With r²SCAN, we obtain for ZrNbCu (space group P4/nmm) a magnetic moment of 0.00 μ_B/atom.